{"compound": "Ti2NbZn", "space_group": "I4/mmm", "system": "neutral Ti-on-Zn antisite, 36-atom cell, from the pure elements", "method": "HSE06", "remark": "doubtful: it includes the strain energy of another functional's geometry", "energy of formation [eV]": 0.76}
{"compound": "chalcopyrite-type P2SiZn", "system": "Bi_Si, 1 out of 8", "method": "r2SCAN", "remark": "doubtful", "total spin magnetic moment of the cell [μB]": 0.108, "maximum site-projected spin moment [μB]": 0.011}
{"compound": "MgNbPt2", "space_group": "P4/mmm", "method": "PBEsol", "remark": "without LO-TO splitting", "highest Γ-point phonon frequency [1/cm]": 298}
{"compound": "CsCl-type CaHg", "space_group": "Pm-3m", "system": "(110) surface, 10.5 Å film", "method": "r2SCAN", "specific surface energy [J/m^2]": 0.66}
{"compound": "IrPt", "space_group": "P4/nmm", "system": "neutral Ir vacancy, 32-atom cell", "method": "r2SCAN", "average DOS within approximately ±0.4 eV of the Fermi level [states/eV per atom]": 1.030}
{"compound": "Au2Ga2Y", "space_group": "I4/mmm", "system": "(100) slab, 4.0-Å-thick slab", "method": "PET-MAD-S 1.6 (machine-learned potential)", "specific surface energy [J/m^2]": 1.16}
{"compound": "Ga4Ni3RhY2", "space_group": "C222", "system": "Co_Ni (4-fold site), 1 out of 9", "method": "r2SCAN", "average DOS within approximately ±0.4 eV of the Fermi level [states/eV per atom]": 0.566}
{"compound": "CoIr3Si2", "space_group": "Pmc2_1", "method": "PBEsol", "bulk elastic modulus [GPa]": 284}
{"compound": "NaHS", "space_group": "R3m", "system": "(11-20) surface, 15.5 Å film", "method": "r2SCAN", "valence band maximum below the vacuum level [eV]": 5.66}
{"compound": "Cs3F6Sc", "space_group": "Fm-3m", "method": "MS0", "average volume per atom [Å³/atom]": 22.7}
{"compound": "AsPd2SnSr", "space_group": "Cmme", "system": "Pb_As, 1 out of 6", "method": "r2SCAN+rVV10", "average DOS within approximately ±0.4 eV of the Fermi level [states/eV per atom]": 0.460}
{"compound": "BaCa2Fe2O9Ru", "space_group": "P3m1", "method": "HSE06", "remark": "doubtful: it includes the strain energy of another functional's geometry", "ΔE_mix vs. P-3m1 Ba3RuFe2O9 and P-3m1 Ca3RuFe2O9 [meV/atom]": 3.910}
{"compound": "ScSe2Y", "space_group": "R-3m", "system": "Cl_Se, 1 out of 14", "method": "r2SCAN", "average DOS within approximately ±0.4 eV of the Fermi level [states/eV per atom]": 0.555}
{"compound": "NiPbSn2Sr", "space_group": "Imm2", "method": "PBEsol", "computed energy gap [eV]": 0.00}
{"compound": "AgAuZr6", "space_group": "I4/mmm", "system": "(100) slab, 11.2-Å-thick slab", "method": "EAM (force field)", "specific surface energy [J/m^2]": 1.32}
{"compound": "AsSc2Te", "space_group": "P6_3/mmc", "system": "neutral V_Sc, periodic cell with 32 atoms", "method": "PBEsol", "remark": "doubtful: the average over energy may be far from the value at the Fermi level itself, and can even change the other way", "average DOS within approximately ±0.4 eV of the Fermi level [states/eV per atom]": 0.401}